crystal; symmetry; system; theory; remark; result
the aqueous cleavage of the Si-O bond of Si(OH)3-OGe(OH)3 (a cluster model of SiGe's oxide) by HF2⁻ with NH4⁺; -; 3 further explicit waters, etchant at 1 mol/L, its parts already together, associative path; LC-ωPBE-D3(BJ)/SMD//B3LYP-D4; "this method missed its lab check; in ωB97M-V/SMD it lies below a neighboring minimum, so is no barrier from that side"; "Gibbs energy of the second transition state relative to the separated reactants (H transfer, 25 °C) 30.2 kJ/mol; Gibbs energy of the third transition state relative to the separated reactants (Si-O breaks, 25 °C) 34.3 kJ/mol"
otherwise adsorbate-free Si0.5Ge0.5(001) 2×1 surface, epitaxially strained to Si (−2.0%); -; "reaction BCl2* → BCl* + Cl* (decomposition of an adsorbed fragment; the group's Cl moves to a surface Si atom that is two bonds from its site, and its B atom bonds to a surface Ge atom that is two bonds from its site) at the two atoms of one dimer (Si-BCl2 and Si-Cl), 2.36 nm² surface cell"; r2SCAN+rVV10; "this method missed its lab check on barriers; a state with two lone dangling bonds may have a lower, spin-polarized form; may be too high, as neighbouring dimers tilt alike at a saddle; one random arrangement of the alloy; the saddle covers only part of the step"; activation barrier 0.76 eV
amorphous InGaZnO_x (In/Ga/Zn molar ratio 10/1/1); -; "In atom (neighbours O at 2.00, 2.08, 2.09, 2.15 and 2.59 Å; nearest metal Zn at 3.06 Å; 3.72 Å from the defect) at an O vacancy (charge +1; the missing O was bonded to 3 In; nearest metals In at 2.2 Å, In at 2.3 Å, In at 2.8 Å, Zn at 3.6 Å and In at 3.7 Å)"; HSE06 on r2SCAN geometries; "a learned potential made the glass; it may ionize in a larger cell; this form is never the stable one in HSE06"; "net s spin on the atom (in its PAW sphere) 0.003 electrons; net p spin on the atom (in its PAW sphere) -0.001 electrons; net d spin on the atom (in its PAW sphere) 0.000 electrons"
Mo(110) (clean); -; "band of the skeletal bend at C bonded to three C and Ru (the 2nd highest in wavenumber of 3 such; 2 modes per cell) at the reacting site after the step Ru(dmbd)(CO)3 → Ru(dmbd)(CO)2* + CO* (dmbd = 2,3-dimethylbutadiene), cell area 1.1 nm²"; DFT (PBEsol); "not checked against measurements; the product may have lower forms"; infrared intensity (per cell, field normal to the surface) 1.1 km/mol
SiO2 glass with six Si atoms per OH group (represented by Si36O75H6); -; one NO molecule, most stable site in a single supercell, center 3.19 Å from the nearest unperturbed host atom, shortest guest–host distance d(N–O) = 2.99 Å, static; r2SCAN+rVV10; "the glass is a bond-switching model; the search can miss sites where the gas takes an electron or reacts"; "Bader charge of the molecule -0.01 e; share of the free molecule's spin that stays on it 0.99; bond length in the molecule 1.165 Å; largest displacement of an atom of the glass 0.05 Å; strain energy of the glass 0.00 eV"
an As vacancy near the interface of Al2O3 on As-terminated GaAs(001); -; 9.4 Å into the GaAs from interface 1, the upper As-terminated (001) face of GaAs against Al2O3, at a site bonded to 4 Ga; HSE06 hybrid DFT; "one site in one model; a metastable level; the defect moves or rebonds away from this site; not converged with the cell's size; this method missed its lab check"; "transition level above valence band of amorphous Al2O3 (-2/-3) 4.61 eV; transition level below conduction band of amorphous Al2O3 (-2/-3) 0.83 eV"
gas-phase formation of CrO2(SiCl3)Cl and SiCl4 from CrO2Cl2 and Si2Cl6 by silylation; -; -; ωB97M-V//ωB97X-D3(BJ); "not checked against measurements; a species has a lower, rearranged form"; "reaction enthalpy at 298 K -63.8 kJ/mol; Gibbs energy of reaction at 100 °C and 1 bar -66.0 kJ/mol; Gibbs energy of reaction at 200 °C and 1 bar -66.7 kJ/mol; Gibbs energy of reaction at 300 °C and 1 bar -67.4 kJ/mol; Gibbs energy of reaction at 400 °C and 1 bar -68.0 kJ/mol"
(101)-oriented alpha-cristobalite SiO2 with a silanol number of 4.9 OH/nm2 (all single silanols); -; "reaction O-SiH3* + iPrOH → O-SiH2(OiPr)* + H2 (co-reactant's ligand exchange; following O-H* + SiH3(NiPr2) → O-SiH3* + HNiPr2; the grafted Si is bonded to one O of the surface), 1.63 nm² supercell"; RPBE//r2SCAN+rVV10; "r2SCAN+rVV10 missed its lab check on barriers; a higher saddle may lie on the way"; "activation barrier (from the adsorbed state) 1.68 eV; transition-state energy (relative to the separated reactants) 1.33 eV; reverse barrier (from the adsorbed products) 2.10 eV"
aqueous oxidation of the Si-Sb bond of SiF3-SbH2 (a cluster model of antimony-doped silicon) by HO2⁻; -; explicit solvation by 3 extra waters, 1 molar etchant, oxidation in more than one elementary step; ωB97M-V/SMD//B3LYP-D4; this method missed its lab check; "Gibbs energy barrier at 25 °C (largest rise from the reactants or any minimum reached first) 24.9 kJ/mol; log10 of the Eyring rate per bond in s⁻¹ (25 °C, 1 mol/L of etchant) 8.4"
self-supported h-BN sheet one atomic layer thick; -; one impact of a neutral 25 eV Cl atom, θ = 0°, impact parameters 0.71 Å to the topmost B and 0.73 Å to the topmost N, T = 0 K, depth z positive into the slab from the highest host atom, z < 0 above it; r2SCAN molecular dynamics; one trajectory, not a mean; "depth of the projectile (at 52.8 fs) -0.46 Å; depth of the projectile (at 93.8 fs) -0.18 Å; depth of the projectile (at 129.8 fs) -0.72 Å; depth of the projectile (at 161 fs) -1.31 Å; depth of the projectile (at 241.3 fs) -2.23 Å; depth of the projectile (at 283.2 fs) -2.61 Å"
CoSi2; Fm-3m; Ni migration by the vacancy mechanism, starting from Ni on Si's site and a vacancy of Si, whose lowest pair has Ni moved to Co's site; optB86b-vdW on r2SCAN geometries; "not checked against measurements; the host rearranges differently round the pair and the lone vacancy"; solute-vacancy binding energy (positive if they attract) 0.29 eV
amorphous InGaZnO_x (In/Ga/Zn molar ratio 5/1/6); -; "O atom (bonded to 3 In and 1 Zn; 2.99 Å from the defect) at an O vacancy with one H 2.7 Å away (charge -1; as H on metal; the missing O was bonded to 1 In, 1 Ga and 1 Zn; the metals nearest to the vacant site are Ga at 1.6 Å, Zn at 1.7 Å, In at 2.3 Å, Zn at 3.2 Å and Zn at 3.7 Å)"; LAK on r2SCAN geometries; "such values missed their lab check; a learned potential made the glass; it may ionize in a larger cell; metals trap two of the electrons, and in HSE06 such forms are almost never as stable as charge +1"; quadrupole coupling C_Q of ¹⁷O 3.82 MHz
CF2O(ads) on Rh(100); -; -; detailed balance with unit sticking on rev-vdW-DF2; "this method missed its lab check on binding energies; some starts fell apart, so it may be short-lived"; "log10 of the desorption rate constant in s⁻¹ (200 °C) 9.5; log10 of the desorption rate constant in s⁻¹ (300 °C) 10.8; log10 of the desorption rate constant in s⁻¹ (400 °C) 11.7"
amorphous In2O3; -; "O atom (bonded to 3 In; to 4 In without the defect; 3.49 Å from the defect) at interstitial H (charge -1; as a hydroxyl; nearest metals In at 2.5 Å, In at 2.6 Å, In at 2.8 Å, In at 2.9 Å and In at 3.3 Å)"; HSE06 on r2SCAN geometries; "such values missed their lab check; a learned potential made the glass; it may ionize in a larger cell; metals trap two of the electrons, and in HSE06 such forms are almost never as stable as charge +1"; quadrupole coupling C_Q of ¹⁷O 4.94 MHz
reaction of HF with Si(OSiH3)2(OH)–OH (model compound for SiO2) that cleaves the Si–O linkage in aqueous solution; -; with 3 extra explicit water molecules and 1 M etchant, via an associative route; ωB97M-V/SMD//B3LYP-D4; this method missed its lab check; "electronic energy of the second transition state relative to the separated reactants (3 H transfers) -12.8 kJ/mol; electronic energy of the third intermediate relative to the separated reactants (adduct) -44.5 kJ/mol"
m-zirconia; -; N_O-Ta_Zr complex, charge +1, spin 1/2, on the O site with 3 Zr at a mean 2.09 Å, about C1 symmetry, nucleus: O with 1 Ta at 1.93 Å and 2 Zr at 2.17 to 2.24 Å, 2.67 Å from the atom with the most spin; r2SCAN on HSE06 geometries; "this charge is never the stable one; in a test radical the isotropic part was over 25% off the all-electron value"; "isotropic ¹⁷O hyperfine coupling a -18.1 MHz; axial ¹⁷O hyperfine coupling b (A∥ = a + 2b) -10.7 MHz"
monoclinic P21/c Hf0.75Zr0.25O2 with 6.25% cation-site Ca doping and 3.12% of O sites vacant for charge compensation; -; fully relaxed Hf23Zr7Ca2O62 supercell, one special quasi-random structure; r2SCAN+rVV10; not checked against measurements; energy relative to the polar Pca21 phase -29.3 meV per formula unit
stack of MoSe2, WSe2 and WSe2 (bottom to top) in AbA CaC BcB stacking; -; site letters run upward, cations lowercase and anions uppercase, layers constrained to equal in-plane lattice constants; optB86b-vdW; "not checked against measurements; sensitive to the choice of valence shells"; interlayer binding energy (per interface) 24.80 meV/Å²
beta-Ga2O3; C2/m; Li on Ga's site, charge -1, spin 1/2, on the Ga site with 4 O at a mean 1.84 Å, about Cs symmetry, nucleus: Ga with 6 O at 1.93 to 2.10 Å, 2.01 Å from the atom with the most spin, mean of 2 alike; PBEsol on HSE06 geometries; -; "quadrupole coupling eQVzz/h of ⁶⁹Ga 10.9 MHz; net spin on the atom (in its Voronoi cell) -0.005 electrons"
baddeleyite-type hafnium oxide; -; Sr_Hf-W_Hf complex, charge +1, spin 1/2, about C1 symmetry, nucleus: O with 1 O at 2.07 Å and 4 Hf at 2.21 to 2.49 Å, 2.07 Å from the atom with the most spin; HSE06 hybrid DFT; this charge is never the stable one; "principal ¹⁷O hyperfine value (smallest in size) -8.05 MHz; principal ¹⁷O hyperfine value (middle in size) -9.22 MHz; principal ¹⁷O hyperfine value (largest in size) -226 MHz; core-polarization part of the isotropic ¹⁷O hyperfine coupling 62.1 MHz"
H_i defect in amorphous In-Mg oxide, cation ratio In:Mg = 5:1; -; mean across 5 OH sites, each with 2 In and 1 Mg next to its O, Fermi level at the bottom of the conduction band, with respect to ½H2; HSE06 hybrid DFT; "a learned potential made the glass; not checked against measurements"; formation energy (charge +1) -0.99 eV
In-Ga-O in the amorphous phase (In:Ga at. ratio 3:1); -; In atom (bonded to 6 O at 2.10 to 2.27 Å), pristine, quenched model 6; r2SCAN meta-GGA; "such values missed their lab check, which had only other elements; a learned potential made the glass"; "quadrupole coupling C_Q of ¹¹⁵In 189 MHz; field-gradient asymmetry η 0.57"
gallium nitride; -; Li_Ga-Sn_Ga complex, charge 0, spin 1/2, about C1 symmetry, nucleus: Ga with 4 N at 1.93 to 1.95 Å, 1.94 Å from the atom with the most spin; HSE06 hybrid DFT; -; "quadrupole coupling eQVzz/h of ⁶⁹Ga 12.0 MHz; field-gradient asymmetry η 0.33; net spin on the atom (in its Voronoi cell) -0.005 electrons; net s spin on the atom (in its PAW sphere) -0.006 electrons; net p spin on the atom (in its PAW sphere) -0.011 electrons; net d spin on the atom (in its PAW sphere) 0.009 electrons"
palladium interstitial in amorphous Cu50Zr50; -; optimized from starting points in the largest free-volume pockets, avg. over sites; r2SCAN meta-GGA; "not checked against measurements; a learned potential made the glass; other atoms move most in some hops"; solution energy at the easiest hop's saddle (against bulk Pd) -0.12 eV
Ga-Zn-O in the amorphous phase (Ga:Zn at. ratio 1:1); -; "Ga atom (with a share of the trapped electrons; neighbours O at 1.84, 1.89 and 1.94 Å; nearest metal Ga at 2.47 Å; 4.33 Å from the defect) at interstitial H (charge -1; as a hydroxyl; nearest metals Zn at 2.4 Å, Zn at 2.5 Å, Ga at 2.6 Å, Zn at 2.7 Å and Ga at 2.9 Å)"; r2SCAN meta-GGA; "such values missed their lab check; a learned potential made the glass; metals trap two of the electrons"; "quadrupole coupling C_Q of ⁷¹Ga 24.5 MHz; field-gradient asymmetry η 0.58"
the reaction 2 MoOCl4(g) + 4 H2(g) + 4/3 NH3(g) → Mo2N(s) + 1/6 N2(g) + 8 HCl(g) + 2 H2O(g); -; -; RPBE//rev-vdW-DF2; this method missed its lab check, putting depositions too far uphill; "electronic reaction energy 2.00 eV; reaction free energy with each gas at 1 bar (200 °C) -0.07 eV; reaction free energy with each gas at 1 bar (300 °C) -0.49 eV; reaction free energy with each gas at 1 bar (400 °C) -0.90 eV"
Ti(0001) (clean surface); -; "Si atom (in C6H12NSi2; bonded to N and 3 C; one of 2 alike) of reacted SiMe3(NHSiMe3) (split into C6H12NSi2 (on Ti) and 7 × H (on Ti)), surface coverage 0.84 nm⁻²"; PBEsol ΔSCF on r2SCAN+rVV10 geometries; "its lab check passed, but had no case like this; other products may be lower"; core-level Si 2p3/2 binding energy (from the Fermi level, calibrated to one measured line) 100.60 eV
amorphous InGaZnO_x (In/Ga/Zn molar ratio 3/1/1); -; "O atom (bonded to 3 In; 3.86 Å from the defect) at interstitial H (charge +1; as a hydroxyl; nearest metals In at 2.5 Å, Ga at 2.6 Å, In at 2.7 Å, In at 2.7 Å and In at 2.7 Å)"; HSE06 on r2SCAN geometries; "such values missed their lab check; a learned potential made the glass"; quadrupole coupling C_Q of ¹⁷O 5.69 MHz
reaction SiH2I2* → SiHI2* + H* on Si-terminated IrSi(011) (axes b < a < c) precovered with 2.5 CH2CHCH2 per nm²; -; surface cell area 1.57 nm²; rev-vdW-DF2; "this method missed its lab check on clean surfaces' barriers; it may split as it lands"; activation barrier from the adsorbed reactant 0.28 eV
reaction RuCp2* + O* → Ru(cyclo[CCHCHCHCH])(Cp)* + OH* on Ru(0001) precovered with 10.1 O per nm²; -; surface cell area 1.59 nm²; RPBE//rev-vdW-DF2; the barrier may be too high, as the path starts above the reactants' lowest state; activation barrier from the separately adsorbed reactants 1.96 eV
alpha-alumina; -; Y_Al-O_i complex, charge -1, spin 1/2, about C1 symmetry, nucleus: O with 3 Al at 1.84 to 2.00 Å and 1 O at 1.86 Å, with the most spin; DD-PBE0 on HSE06 geometries; this charge is never the stable one; "isotropic ¹⁷O hyperfine coupling a -68.6 MHz; axial ¹⁷O hyperfine coupling b (A∥ = a + 2b) -92.4 MHz; quadrupole coupling eQVzz/h of ¹⁷O -6.41 MHz; net spin on the atom (in its Voronoi cell) 0.523 electrons"
thermal ALD, Ni(iPr-dad)2 → N2O, Ni on Ni(111); -; doses: 10 Pa for 2 s then 100 Pa for 10 s, with 5 s purges, iPr-dad: 1,4-diisopropyl-1,4-diazabutadiene; a mean-field microkinetic model on r2SCAN+rVV10//rev-vdW-DF2 (worse than guessing on published processes); "this model missed its lab check; the model has no sink for the precursor's carbon, so any that stays limits growth"; lowest temperature of the ALD window (scanned from 50 to 400 °C) 275 °C